Crystal	Case	Method	Remark	Result
(101)-oriented alpha-cristobalite SiO$_{2}$ with 4.9 Q3 Si-OH surface sites per nm²	band of the bend of OH bonded to Hf and Si (mixed with the Si-O stretch of OH bonded to Si; bend of OH bonded to Si; 2 modes per cell) at the reacting site before the step Hf-O-H* + Zr(NMe2)4 → Hf-O-Zr(NMe2)3* + HNMe2 (earlier: HfCl4 binds at O-H and loses Cl as HCl, then H2O replaces the grafted group's Cl with OH, releasing HCl (three times)), cell area 1.6 nm²	PBEsol	such values missed their lab check in r2SCAN+rVV10	harmonic wavenumber (intensity-weighted mean) 973 cm-1
GeSe in the amorphous state	reaction Ge-Se + H2O → Ge-OH + H-Se of one molecule with one Ge-Se bond, scission of one 2.4 Å bond chosen for its low-energy product, with 4 Se around the attacked germanium and 2 Ge subtending 94° at the leaving selenium	PBE0-D3(BJ) on r2SCAN+rVV10 geometries	a learned potential made the glass	theoretical gap of the cell at Γ (before the molecule comes) 1.97 eV; theoretical gap of the cell at Γ (with the molecule beside it, before it reacts) 1.94 eV; theoretical gap of the cell at Γ (in the product) 1.96 eV
O dangling bond (backed by three Hf) with Cl in place of the O near the interface of amorphous HfO2 on monolayer WS2	in the amorphous HfO$_{2}$, 1.5 Å away from interface 2	HISS	one site in one model; shallow levels aren't counted	stable charge across the gap of monolayer WS2 0.00 e
aqueous-phase scission of the silicon–oxygen bond in Si(OSiH$_{3}$)$_{2}$(OH)-OSiH$_{3}$ (a molecular model for SiO$_{2}$) by HF	3 additional explicit water molecules, 1 M etchant, associative mechanism	LC-ωPBE-D3(BJ)/SMD//B3LYP-D4	this method missed its lab check	Gibbs energy of the reactant complex relative to the separated reactants (25 °C) 21.2 kJ/mol